DFT results

compound	space group	case	functional	remark	result
Zr5Zn	P-62m	under +0.75% shear between [1-100] and [11-20]	r2SCAN meta-GGA	without LO-TO splitting	highest phonon wavenumber at q = 0 (without LO–TO splitting) 198 cm⁻¹
MnSi2	Fm-3m	-	SCAN	-	atomic volume 14.1 Å³/atom
Ba2ZnAgN	P4/mmm	-	HSE06 hybrid DFT	-	atomic volume 26.3 Å³/atom
VFe4AlGe2	R-3m	-	DD-r2SCANH+SOC	-	calculated lowest direct band-gap energy E_dir 0.656 eV
TaPd6Al	P4/mmm	-	r2SCAN+SOC	-	mean density of states in a window of roughly ±0.2 eV centred on EF 0.149 states/eV per atom
SrAl2S2Se2	Cccm	-	DFT (PBEsol)	-	electron effective mass 0.25 m0
Li3TaSSe3	R3m	-	HLE16	-	electron effective mass 2.67 m0
TaRuCo	P63/mmc	-1.5% uniaxial strain along [0001]	MS2	-	mean density of states in a window of roughly ±0.2 eV centred on EF 0.593 states/eV per atom
Pd9Al2Cd	P-3m1	-	SevenNet-0 (machine-learned potential)	-	min. optical phonon freq. at Γ (imag. as negative) 15.41 cm⁻¹
RbAuO2	C2/m	-	DFT (PBEsol)	-	low-frequency dielectric constant 7.6
HgIn2SeTe3	P1	-	DFT (PBEsol)	without LO-TO splitting	highest phonon wavenumber at q = 0 (without LO–TO splitting) 192 cm⁻¹
CsFeF6	R-3m	constrained to the FrFeF6 lattice	r2SCAN meta-GGA	without LO-TO splitting	highest phonon wavenumber at q = 0 (without LO–TO splitting) 679 cm⁻¹